| compound | symmetry | functional | result |
|---|---|---|---|
| MgCuAgGa | F-43m | r2SCAN meta-GGA | interband contribution to ε$_2$ at 0.5 eV 31; interband contribution to ε$_2$ at 0.75 eV 9.5; interband contribution to ε$_2$ at 1 eV 2.7; interband contribution to ε$_2$ at 1.25 eV 1.4; interband contribution to ε$_2$ at 1.5 eV 2.5; interband contribution to ε$_2$ at 2 eV 24 |
| Rh$_5$PdIn$_6$ | Cmmm, No. 65 | r2SCAN meta-GGA | interband contribution to ε$_2$ at 3 eV 9.7; interband contribution to ε$_2$ at 5 eV 10 |
| Co$_3$NiRh$_4$ | I4/mmm, No. 139 | r2SCAN meta-GGA | interband contribution to ε$_2$ at 3 eV 16; interband contribution to ε$_2$ at 5 eV 5.3 |
| La$_3$Pd$_4$Ga$_4$ | Immm, No. 71 | r2SCAN meta-GGA | interband contribution to ε$_2$ at 0.5 eV 66; interband contribution to ε$_2$ at 0.75 eV 42; interband contribution to ε$_2$ at 1 eV 34; interband contribution to ε$_2$ at 1.25 eV 32; interband contribution to ε$_2$ at 1.5 eV 27; interband contribution to ε$_2$ at 2 eV 17 |
| Nb$_5$Mo$_4$Ir | P4/mmm, No. 123 | r2SCAN meta-GGA | interband contribution to ε$_2$ at 3 eV 20; interband contribution to ε$_2$ at 5 eV 20 |
| La$_4$Rh$_7$Bi$_6$ | Im$\bar{3}$m, No. 229 | r2SCAN meta-GGA | interband contribution to ε$_2$ at 3 eV 12; interband contribution to ε$_2$ at 5 eV 11 |
| ordered Ba$_{0.5}$Sr$_{0.5}$In$_2$ | Imm2, No. 44 | r2SCAN meta-GGA | interband contribution to ε$_2$ at 0.5 eV 28; interband contribution to ε$_2$ at 0.75 eV 28; interband contribution to ε$_2$ at 1 eV 24; interband contribution to ε$_2$ at 1.25 eV 27; interband contribution to ε$_2$ at 1.5 eV 27; interband contribution to ε$_2$ at 2 eV 36 |
| Y$_2$AuAl$_6$Si$_4$ | R$\bar{3}$m, No. 166 | r2SCAN meta-GGA | interband contribution to ε$_2$ at 3 eV 16; interband contribution to ε$_2$ at 5 eV 10 |
| Pd$_5$GaTe | P4/mmm, No. 123 | r2SCAN meta-GGA | interband contribution to ε$_2$ at 3 eV 9.8; interband contribution to ε$_2$ at 5 eV 6.1 |
| ScTi$_2$Nb | P4/mmm, No. 123 | r2SCAN meta-GGA | interband contribution to ε$_2$ at 3 eV 15; interband contribution to ε$_2$ at 5 eV 8.1 |
| La$_2$Pd$_3$P$_4$ | P$\bar{4}$m2, No. 115 | r2SCAN meta-GGA | interband contribution to ε$_2$ at 3 eV 12; interband contribution to ε$_2$ at 5 eV 7.8 |
| ordered CaGa$_{0.5}$Al$_{0.5}$ | P4/mmm, No. 123 | r2SCAN meta-GGA | interband contribution to ε$_2$ at 3 eV 9.3; interband contribution to ε$_2$ at 5 eV 4.0 |